First-principles data

PET-OMat-S (machine-learned potential) gives RbNaZn2As2 (P-3m1) a Voigt–Reuss–Hill shear modulus of 22.67 GPa, a VRH-averaged elastic modulus E of 54.86 GPa, an elastic stiffness constant C11 of 103.4 GPa, an elastic stiffness constant C12 of 26.19 GPa, an elastic stiffness constant C13 of 7.65 GPa and an elastic stiffness constant C33 of 36.48 GPa.
r2SCAN meta-GGA gives NiPdZn2As2 (P-4m2) (+1.5% uniaxial strain along [100], other dimensions held) a mean NN distance of 2.460 Å, a shortest bond length from Ni to its first coordination sphere of 2.419 Å and a maximum first-shell Ni–neighbour separation r_max of 2.459 Å.
DFT-LDA gives CO3Rb (R-3c, #167) (-3.6% biaxial strain in the (11-20) plane) an E_strain of 2.712 meV/atom and a mean in-plane stress σ∥ (positive = tensile) of -0.663 GPa.
HSE06 hybrid DFT predicts that BaCdGaPt2 (I-4m2, #119) has a calculated Eg of 0.00 eV.
r2SCAN meta-GGA predicts that AgCaH6Rh (F-43m, #216) (+1.5% uniaxial strain along [001]) (remark: without LO-TO splitting) has an ω_max(Γ) of 1956 cm^-1.
PET-OMat-S (machine-learned potential) gives In4SSb4Zn (R3m, #160) a heat of formation of -0.15 eV atom⁻¹.
HSE06 hybrid DFT predicts that InLa2Zn (Pmm2, #25) (remark: without LO-TO splitting) has an ω_max(Γ) of 146 cm^-1.
r2SCAN meta-GGA gives CGaNb2 MAX phase (+2.4% biaxial strain in the (10-10) plane, other dimensions held) a minimum optical phonon frequency ω_min at the Γ point (imaginary modes negative) of 73.86 cm^-1.
r2SCAN+D3(BJ)-ATM+SOC predicts that BaFGaSi (P4/nmm, #129) has a mean atomic volume of 21.4 Å³ per atom.
DFT (PBEsol) predicts that NbTaCr (Imma) has a mean atomic volume of 16.0 Å³ per atom.
PET-OMat-S (machine-learned potential) gives Au2BaSc (P4/mmm, #123) a heat of formation of -0.68 eV atom⁻¹.
DFT (PBEsol) predicts that BeTe (P4_2/mnm, #136) has a highest zone-center phonon frequency of the computed cell of 510.6 cm^-1.
r2SCAN meta-GGA predicts that Cu2Ga2SeTe3 (C2, #5) has a heat of formation of -0.39 eV atom⁻¹.
HSE06 hybrid DFT gives CN6Si2Y2 (Immm, #71) a calculated Eg of 1.56 eV.
DFT (PBEsol) gives Al3AsPSb (P3m1, #156) (+2.4% biaxial strain in the (11-20) plane) a minimum optical phonon frequency ω_min at the Γ point (imaginary modes negative) of 53.74 cm^-1, a mean phonon thermal conductivity κph at a temperature of 300 K of 25.48 W/(m K), a lattice thermal conductivity perpendicular to the c axis at room temperature of 29.51 W/(m K), a c-axis component of the lattice thermal conductivity tensor at room temperature of 17.43 W/(m K) and a Tr(κL)/3 at room temperature with zero isotopic mass variance of 25.85 W/(m K).
DFT (PBEsol) gives BrCClN2Sr2 (Cm, #8) a heat of formation of -1.58 eV atom⁻¹.
MS-PBEl gives BaCaN2Pt2 (P-4m2, #115) an electronic DOS in a window of about ±0.2 eV centered on the Fermi energy of 0.281 states/eV per atom.
r2SCAN+rVV10 predicts that Pd3Ru (Pm-3m, #221) has an electronic DOS in a window of about ±0.2 eV centered on the Fermi energy of 1.433 states/eV per atom, a mean magnitude of the group velocity on the Fermi surface of 3.526 10⁵ m/s, an orientationally averaged unscreened plasma frequency of 7.570 eV and a ⟨ρλ⟩ (orientational average) of 4.522 10⁻¹⁶ Ω m².
As measured, unstrained O3W (P21/c) has a band gap of 2.6 eV (bulk). DD-PBE0 gives cubic O3W (+2.4% biaxial strain in the (111) plane) a calculated Eg of 1.43 eV.
DFT (PBEsol) gives AuCa2NPt (P4/mmm, #123) a B0 of 87 GPa.
DFT (PBEsol) gives Ag5Sc (P4/mmm, #123) a minimum optical phonon frequency ω_min at the Γ point (imaginary modes negative) of 81.18 cm^-1.
rVV10 gives MgYFe4 (F-43m) a heat of formation of -0.03 eV atom⁻¹.
HSE06 hybrid DFT gives CrCu2S4 (I-42m, #121) (remark: doubtful: it includes the strain energy of another functional's geometry) a heat of formation of -0.25 eV atom⁻¹.
MACE-MPA-0 (machine-learned potential) gives IrNbPb (F-43m, #216) a minimum optical phonon frequency ω_min at the Γ point (imaginary modes negative) of 137.3 cm^-1.